[GGA-PBE] LaAlO3 (space group P6_3/mmc, #194): calculated Eg (direct) = 3.337 eV; vs experiment: LaAlO3 (perovskite, R-3c): band gap 5.6 eV
[SevenNet-l3i5 (machine-learned potential)] Gd2O3 (space group P-4m2, #115): lowest optical phonon frequency at Γ (imaginary shown as negative) = 79.25 cm^-1
[EAM (force field)] Ni2Cu3Al (space group Pm, #6): volume = 12 Å3/atom
[GGA-PBEsol] CaYPS (space group P4/mmm): N(E) within ~0.2 eV of EF = 0.035 states/eV per atom
[PET-OMat-S (machine-learned potential)] Zr3C2N (space group P6322): formation energy from the elements = -1.1 eV/atom
[GGA-PBEsol] In3PAs2 (space group I-4m2, #119): volume = 27 Å3/atom
[PET-OMat-S (machine-learned potential)] AlScInN3 (space group C2/m), C2 order with 57% unlike pairs: formation energy from the elements = -0.9 eV/atom
[GGA-PBE] ordered PbHf0.5Ti0.5O3 (space group P4/mmm, #123): calculated Eg (direct) = 1.706 eV